Crystal; Symmetry; System; Theory; Remark; Net spin moment of the cell [μB]; Largest spin moment on one atom [μB]
CsCd4P3; P4/mmm; neutral P vacancy (4-fold site), 32-atom cell; DFT-LDA; doubtful; 0.000; 0.000
MgSr2PoO6; C2/m; neutral Sr monovacancy, 30-site supercell; GGA-PBEsol; -; 1.991; 0.184
Zn7SSe6; Imm2; neutral Zn monovacancy (site 3 of 4), 28-site supercell; r²SCAN; doubtful; 0.293; 0.090
stannite SnCdCu2S4; I-42m; Ge incorporated on the S sublattice, 1 out of 16; HSE; doubtful; 0.000; 0.000
cubic TiSrO3; -; Re incorporated on the Sr sublattice, 1 out of 8; r2SCAN+rVV10; doubtful: the cell's symmetry or starting geometry may have kept it from a lower structure; 5; 4.087
Ni2SrAs2O8; R-3; N incorporated on the O sublattice (4-fold site), 1 out of 32; GGA-PBEsol; -; 15; 1.561
TaGdNaKO5; P4/nmm; Cl incorporated on the O sublattice (6-fold site), 1 out of 20; GGA-PBEsol; -; 27; 6.856
ScSr2O3Cl; P4/nmm; neutral Cu interstitial defect, 28-site supercell; PBEsol+U; doubtful: the moment doesn't fit the electron count, so bands are partly filled on this k-mesh; 0.782; 0.323
HgGeF6; R-3; S incorporated on the F sublattice, 1 out of 24; r²SCAN; -; 1; 0.671
orthorhombic ZrCaO3; -; Sr incorporated on the Zr sublattice, 1 out of 8; r2SCAN+D3(BJ); -; 2; 0.581
Rb2ReFCl5; I4mm; neutral Re vacancy, 36-atom cell; GGA-PBEsol; -; 5; 0.945
SnAg2MgS4; P-42m; As incorporated on the S sublattice, 1 out of 16; r²SCAN; -; 1; 0.312